Calculated properties

CF<sub>3</sub>C(O)<sub>2</sub>CHC(CF<sub>3</sub>)O* fragmentation step giving CHC(CF<sub>3</sub>)O* + CF<sub>3</sub>C(O)O* on an Ru(0001) slab by r2SCAN+rVV10//rev-vdW-DF2 (remark: the same calculation in rev-vdW-DF2 missed its lab check) → activation barrier from the adsorbed reactant 0.64 eV
Ruddlesden-Popper form of Ba<sub>3</sub>Ti<sub>2</sub>O<sub>7</sub>, stress-free, space group Fmm2, the ideal Ruddlesden-Popper cell's axes a ≤ b, single domain at 0 K and fixed strain by DFT (LDA) (remark: the same calculation in r2SCAN+rVV10 missed its lab check; functionals disagree on how polar it is; seems to include a switch that may be irreversible; the cell is polar, so this may be a frozen ferroelectric's response) → permittivity between fields of ±1 MV/cm (along b) 177, polarization induced by 1 MV/cm (along b, in the stiffer sense) 8.42 μC/cm², energy density stored at 1 MV/cm (along b, in the stiffer sense) 3.29 J/cm³, polarization induced by 1 MV/cm (along b, in the softer sense) 22.69 μC/cm², energy density stored at 1 MV/cm (along b, in the softer sense) 3.39 J/cm³
monoclinic HfI<sub>4</sub> (No. 15) by rev-vdW-DF2 (remark: not checked against measurements; has imaginary modes) → harmonic free energy of formation at 200 °C (from solid Hf and I2 gas at 1 bar) -0.901 eV/atom, harmonic free energy of formation at 300 °C (from solid Hf and I2 gas at 1 bar) -0.840 eV/atom, harmonic free energy of formation at 400 °C (from solid Hf and I2 gas at 1 bar) -0.781 eV/atom
clean Si(001)-2×1, with its top layer of Ge, reaction Al (adatom) + Ge (top layer) → Al (top layer) + Ge (adatom) (incorporation of an adatom), 2.36 nm² cell by r2SCAN+rVV10 → mean length of the Al atom's bonds to the host (in the top layer) 2.43 Å
gas-phase reaction Ir(iPr-amd)(chd) + H2 → IrH(chd) + HiPr-amd, chd: 1,3-cyclohexadiene, iPr-amd: N,N'-diisopropylacetamidinato by transition-state theory on PBE0-D3(BJ) (remark: not checked against measurements; the saddle lies below the separated products; oxidative addition wasn't searched) → log10 of the rate per molecule in s⁻¹ under 100 Pa of the co-reactant (200 °C) -5.3, log10 of the rate per molecule in s⁻¹ under 100 Pa of the co-reactant (300 °C) -2.4, log10 of the rate per molecule in s⁻¹ under 100 Pa of the co-reactant (400 °C) -0.4
CH<sub>2</sub>C(OH)CHCO(ads) → CH<sub>2</sub>C(O)CHCO(ads) + H(ads) on the Rh(111) surface by harmonic transition-state theory on optB88-vdW//rev-vdW-DF2 (remark: the same calculation in rev-vdW-DF2 missed its lab check on barriers) → log10 of the forward rate constant in s⁻¹ (200 °C) 8.0, log10 of the forward rate constant in s⁻¹ (300 °C) 8.8, log10 of the forward rate constant in s⁻¹ (400 °C) 9.4, log10 of the backward rate constant in s⁻¹ (300 °C, per site at unit coverages) 6.2, log10 of the reaction probability per collision from the gas (300 °C) 0.0
MoO<sub>2</sub>Br<sub>2</sub>* + Si* → MoO<sub>2</sub>Br* + SiBr* on Mo(110) by harmonic transition-state theory on rev-vdW-DF2 (remark: this method missed its lab check on barriers; a lower path, on which other bonds change too, may exist) → log10 of the forward rate constant in s⁻¹ (200 °C, per site at unit coverages) -0.3, log10 of the forward rate constant in s⁻¹ (300 °C, per site at unit coverages) 1.9, log10 of the forward rate constant in s⁻¹ (400 °C, per site at unit coverages) 3.5, log10 of the backward rate constant in s⁻¹ (300 °C, per site at unit coverages) 8.7
dried amorphous SiO2, with strained, exposed Si and 1.4 free OH per nm², Cl atom (bonded to Mo; Cl-Mo 2.24 Å) of intact adsorbed MoOCl4, coverage 0.69 per nm² by HSE06 ΔSCF on r2SCAN+rVV10 geometries (remark: its lab check passed, but had no case like this; one small patch, and a learned potential made the glass; the surface is metastable, as it has a lower form; at best metastable, as a reacted form is lower; less sure, as electrons probably drifted into a level that the hole pulls down) → core-level Cl 2p3/2 binding energy (from the vacuum level of the adsorbate-free surface, calibrated to one measured line) 206.13 eV
diamond cubic Si (No. 227), complex formed by the hydrogen interstitial and substitutional tin, charge -1, C3v symmetry, local vibrational mode: the highest of 2, mainly a stretch of Si-H by HSE06 at r2SCAN's lattice (remark: rough, as the stretch pulls hard on its neighbours) → harmonic wavenumber (64-site cell, one k-point) 1363 cm-1
a-InGaZnO<sub>4</sub> model prepared by cooling at 3 K/ps, In atom (bonded to 6 O at 2.07 to 2.25 Å), no defects, quench #2 by r2SCAN with semicore states (remark: such values missed their lab check, which had only other elements; a learned potential made the glass) → quadrupole coupling C_Q of ¹¹⁵In -143 MHz
gas-phase dissociative electron attachment e⁻ + Mo(vinyl)F5 → MoF5 + C2H3⁻ by B2GP-PLYP-D3(BJ)//ωB97X-D3(BJ) (remark: not checked against measurements) → thermochemical threshold energy at 0 K 0.88 eV
Al at the coincidence interface of Rh(111) with N-terminated TiN(111), one solute atom per 1.00 nm², matched at 16:13 surface cells, rotated by 13.9°, TiN strained by -0.4% and -0.4% by RPBE (remark: the same calculation in r2SCAN missed its lab check; an idealized interface, with no sites tried inside the TiN) → Rice-Wang change in the work of separation per solute atom (negative if embrittling) (solute on the TiN fracture surface) 0.49 eV
tetragonal Li<sub>2</sub>CuSn<sub>2</sub> (No. 141), r2SCAN-relaxed structure by HSE06 + Boltzmann transport with a constant mean free path (remark: the same calculation in r2SCAN missed its lab check) → ordinary weak-field Hall coefficient at 295 K (negative if electron-like) (field along a) 6.84 ×10⁻¹⁰ m³/C, ordinary weak-field Hall coefficient at 295 K (negative if electron-like) (field along c) 2.71 ×10⁻¹⁰ m³/C, ordinary weak-field Hall coefficient at 295 K (negative if electron-like) (averaged over directions) 5.47 ×10⁻¹⁰ m³/C
amorphous HfO2 with 6.7 OH per nm², (cyclopentadienyl)tris(dimethylamido)hafnium adsorbed on a full inhibitor layer of butyltrihydroxysilane (bound by Si(nBu)(OH)3 + OH* → SiC4H11O3* + H2O; 4.2 per nm²), less one molecule per cell,, 1.19 nm² cell by transition-state theory on rev-vdW-DF2//r2SCAN+rVV10 (remark: not checked against measurements; one patch of a glass that a learned potential made; the reference layer relaxed to a lower form; with estimated vibrations) → Arrhenius activation energy of molecular desorption (250 °C) 0.66 eV, log10 of the rate constant of molecular desorption in s⁻¹ (150 °C) 11.2, log10 of the rate constant of molecular desorption in s⁻¹ (250 °C) 12.7
2H-WS<sub>2</sub>, complex formed by the hydrogen interstitial and the hydrogen interstitial, 2H polytype, at the measured lattice, charge 0, C2h symmetry by DFT-PBEsol → bond length H-H (at the defect) 0.779 Å
gaseous AlEt3(OMe2) by PBE0-D3(BJ) → Al-C distance (centre to ligand) 1.985 Å, Al-O distance (centre to ligand) 2.013 Å, intrinsic atomic orbital charge on the central Al 1.04 e, Bader charge on the central Al 2.35 e
vapor-phase ligand metathesis of WOCl<sub>4</sub> with SiH<sub>2</sub>I<sub>2</sub> giving WOCl<sub>3</sub>I and SiH<sub>2</sub>ClI by transition-state theory with Eckart tunneling on ωB97M-V//ωB97X-D3(BJ) (remark: not checked against measurements) → log10 of the reaction probability per collision (100 °C, high-pressure limit) -16.8, log10 of the reaction probability per collision (200 °C, high-pressure limit) -14.5, log10 of the reaction probability per collision (300 °C, high-pressure limit) -13.0, log10 of the reaction probability per collision (400 °C, high-pressure limit) -11.9
the aqueous equilibrium H4P2O7 ⇌ H3P2O7⁻ + H⁺, ligand, in any protonation state: pyrophosphate by r2SCAN-D4/SMD//B3LYP-D4 with no outer waters and a literature proton hydration energy (remark: the same calculation in ωB97M-V/SMD missed its lab check; the method's mean absolute error on like measurements is 3.4 log units) → pKa at 25 °C -2.0
monoclinic ScAl<sub>7</sub>N<sub>8</sub> (No. 8), zirconium replacing aluminum, ordered alloy, Wyckoff position 2a, coordinated by 4 N at an average distance of 1.91 Å, chemical potentials referenced to the elemental phases by r2SCAN with HSE06 band edges (remark: not checked against measurements) → formation energy with Fermi level in mid gap 0.18 eV, most stable charge with Fermi level in mid gap 1 e
an isolated pair of neutral Si and Co atoms, lowest electronic state found, relative to the separate atoms by scalar-relativistic LDA (remark: not checked against measurements) → interaction energy (0.5 Å apart) 743.5 eV, interaction energy (0.6 Å apart) 427.7 eV, interaction energy (0.7 Å apart) 254.5 eV, interaction energy (0.8 Å apart) 147.5 eV, interaction energy (0.9 Å apart) 84.58 eV, interaction energy (1 Å apart) 48.79 eV
gaseous GeH(OMe)2, name: hydridodimethoxogermanium by r2SCAN-D4//ωB97X-D3(BJ) (remark: not checked against measurements) → vertical ionization energy 8.03 eV, adiabatic ionization energy 7.14 eV, vertical electron affinity 1.06 eV, adiabatic electron affinity 2.00 eV, anion vertical detachment energy 2.59 eV
rutile TiO2, (110) film strained 50% of the way to the lattice of IrO2, space group Cmm2 by DFT-PBEsol (remark: not checked against measurements) → lowest zone-center optical phonon (24-atom cell, no LO-TO splitting) 60 cm-1, highest zone-center optical phonon (24-atom cell, no LO-TO splitting) 812 cm-1
dimerized Ge(100) (2×1) fully covered by SH/H pairs, one per dimer, with the SH groups in line along one side of the row, Si atom (in C3H9Si; bonded to 3 C, and to S of the surface) of the adsorbed product of the step S-H* + SiMe3(NMe2) → S-SiMe3* + HNMe2, coverage = 0.78/nm2 by r2SCAN ΔSCF on r2SCAN+rVV10 geometries (remark: its lab check passed, but had no case like this; the product may have lower forms) → core-level Si 2p3/2 binding energy (from the vacuum level of the adsorbate-free surface, calibrated to one measured line) 105.43 eV
reaction [CdF(H<sub>2</sub>O)<sub>5</sub>]⁺ + F⁻ ⇌ [CdF<sub>2</sub>(H<sub>2</sub>O)<sub>4</sub>] + H<sub>2</sub>O in aqueous solution by ωB97M-V/SMD//B3LYP-D4 with 12 explicit outer waters (remark: this method missed its lab check; the method's mean absolute error on like measurements is 1.8 log units) → log10 of the binding constant at 25 °C -2.1, standard Gibbs energy of reaction at 25 °C 11.7 kJ/mol